Calculated properties

Crystal, Symmetry, Method, Result
Ca₂YIrO₆, P2₁/c, r²SCAN, enthalpy of formation -2.6 eV atom⁻¹
Cu2Mo(NH3)4(CN)8, Fdd2, r2SCAN+rVV10, Nv at room temperature 3.4e+20 cm^-3; splitting between the top valence band and the next same-spin band 0.00 eV; absolute energy difference between the majority- and minority-spin VBMs 0.05 eV
NaTlPb₂Br₆, R3, r2SCAN+rVV10, electron effective mass 0.99 m_0
AgSn₄Se₈, R3̄m, r2SCAN+rVV10, bare conduction-electron plasma energy Ep 2.72 eV; lowest unscreened intraband plasma energy over electric-field directions 2.13 eV; position of the lowest plasmon resonance 1.00 eV; onset of interband transitions 0.46 eV; energy width of the transparent range above the plasmon 0.00 eV; solar-weighted absorptance of an optically thick sample 70 %
SrSnV₂O₈, C2/c, r²SCAN, elastic tensor component C46 11.2 GPa
Cs₃AlAs₂, P2₁/c, r2SCAN+rVV10 shifted to the HSE06 gap, n(589 nm) at 11° from the a axis 2.50; refractive index for 589 nm light polarised parallel to the b-axis 2.92; n at 589 nm along the indicatrix axis 20° from the crystallographic c axis 3.07
Cu₃Au₃Zn, P6₃/m, r²SCAN, electric field gradient (EFG) Vzz at copper nuclei -1.23 ×10²¹ V/m²; ηQ(Cu) 0.99; abs(CQ) for Cu 6.52 MHz; frequency of the uppermost Cu NQR line 3.75 MHz; electric field gradient (EFG) Vzz at zinc nuclei -0.75 ×10²¹ V/m²; ηQ(Zn) 0.00
SrCdB₂O₅, C2/c, r²SCAN, average Bader charge of Sr 1.67 e; average Bader charge of Cd 1.38 e; average Bader charge of B 2.40 e; average Bader charge of O -1.57 e